{"formula": "GeSn", "sg": "No. 44", "case": "+2.4% biaxial strain in the (100) plane, other dimensions held", "xc": "PBEsol", "density of states N(E) averaged over approximately E_F ± 0.2 eV [states/eV per atom]": 0.129, "energy relative to the unstrained structure [meV/atom]": 10.90, "mean in-plane normal stress in the tension-positive convention [GPa]": 2.504}
{"formula": "In2PSb", "sg": "No. 166", "xc": "AM05", "density of states N(E) averaged over approximately E_F ± 0.2 eV [states/eV per atom]": 0.467, "average Fermi velocity [10⁵ m/s]": 8.122}
{"formula": "Al4Se3S", "sg": "P3m1", "case": "+1.5% biaxial strain in the (0001) plane", "xc": "revPBE+D3(BJ)", "orientationally averaged effective hole mass (harmonic average) [m0]": 0.414, "energy relative to the unstrained structure [meV/atom]": 3.474, "mean in-plane normal stress in the tension-positive convention [GPa]": 1.733}
{"formula": "TaTi4C5", "sg": "I4/mmm", "case": "+1.6% biaxial strain in the (100) plane", "xc": "PET-MAD-S 1.6 (machine-learned potential)", "V/N [A^3/atom]": 10.7}